Simulation summary

r2SCAN gives NiCoMnGe (space group F-43m, #216) an interband ε2 (3 eV) of 14 and an interband ε2 (5 eV) of 9.5.
r2SCAN predicts that Y4AgZnAl2 (space group R-3m) has a nearest neighbours (Y–Zn) of 3.10 Å, a nearest neighbours (Y–Al) of 3.11 Å and a nearest neighbours (Y–Ag) of 3.14 Å.